r²SCAN predicts that Sb at the (10-11)[1-210] symmetric tilt grain boundary of hcp Ru (substituting on the most compressed Ru site, one solute atom per 0.66 nm²) (remark: this method missed its lab check) has an E_seg vs. substitutional solute in bulk Ru (E_seg < 0: segregation favored) of -0.31 eV.